DFT-r2SCAN predicts that LaRhP [P63/mmc] has a magnetization M of 0.00 μB per atom.
r2SCAN+rVV10 gives NbAuK2O4 [Amm2, orthorhombic] a magnetization M of 0.00 μB per atom.
DFT-r2SCAN gives Ca3AsN [Pm-3m, cubic] a magnetization M of 0.00 μB per atom.
DFT-HSE06 gives ZnBa2F6 [I4/mmm, tetragonal] a magnetization M of 0.00 μB per atom.
r2SCAN+rVV10 gives AgLiTe [Pnma, orthorhombic] a magnetization M of 0.00 μB per atom.
DFT-r2SCAN gives FeGaAs2 [I-42d] a magnetization M of 0.00 μB per atom.
optB86b-vdW gives NbTaSe [P4/nmm, tetragonal] a magnetization M of 0.00 μB per atom.
DFT-r2SCAN gives Be2TiN2 [P-3m1] a magnetization M of 0.00 μB per atom.
r2SCAN+rVV10 gives Si2P6O3F2 [P2, monoclinic] a magnetization M of 0.00 μB per atom.
r2SCAN+rVV10 predicts that WMoO6 [Pc] has a magnetization M of 0.00 μB per atom.
DFT-r2SCAN predicts that Au2LaLiP2 [P-3m1, trigonal] has a magnetization M of 0.00 μB per atom.
r2SCAN+rVV10 gives Ba5Se3Cl4 [R-3m] a magnetization M of 0.00 μB per atom.
HSE06+D3 gives HgHSO4 [P-1] a magnetization M of 0.00 μB per atom.
DFT-PBE predicts that KHg4In6 [P4/mmm] has a magnetization M of 0.00 μB per atom.
r2SCAN+rVV10 gives Al2Nd2Sr3O9 [I4/mmm, tetragonal] (remark: 4f moments left out) a magnetization M of 0.00 μB per atom.
DFT-r2SCAN predicts that Ir3ThB [Pm-3m, cubic] has a magnetization M of 0.00 μB per atom.